First-principles data

ZrCl2 (space group P-6m2) / a calculation of masses (PBEsol's bands fitted to HSE06's, with spin-orbit coupling) / assured density-of-states mass of the electrons in HSE06: 1.89 mₑ / limited density-of-states mass of the electrons in HSE06: 1.89 mₑ
tungsten sulfoselenide (space group P-3m1) / a calculation of masses (PBEsol's bands fitted to HSE06's, with spin-orbit coupling) / assured density-of-states mass of the electrons in HSE06: 1.74 mₑ
ZnGe2Se3 (space group P3m1) / a calculation of masses (PBEsol's bands fitted to HSE06's, with spin-orbit coupling) / assured density-of-states mass of the electrons in HSE06: 1.41 mₑ
SrMg2P2 (space group P-3m1) / a calculation of masses (PBEsol's bands fitted to HSE06's, without spin-orbit coupling) / assured density-of-states mass of the electrons in HSE06: 1.32 mₑ / limited density-of-states mass of the electrons in HSE06: 1.32 mₑ
hexagonal boron nitride / a calculation of masses (PBEsol's bands fitted to HSE06's, without spin-orbit coupling) / assured density-of-states mass of the electrons in HSE06: 2.41 mₑ